First-principles data

compound, system, theory, remark, ΔEB(Cd 3d) relative to the perfect crystal [eV], initial-state Cd 3d binding-energy shift with respect to the pristine crystal [eV], core-hole screening component of the cadmium 3d XPS chemical shift vs. the defect-free crystal [eV]
zincblende cadmium telluride, "Ru at the Cd position (Ru_Cd), charge +2, atom: Cd with 4 Te at 2.81 to 2.97 Å, 4.6 Å from the defect", r2SCAN ΔSCF, "such values missed their lab check, which had only other elements", 0.48, 0.54, -0.06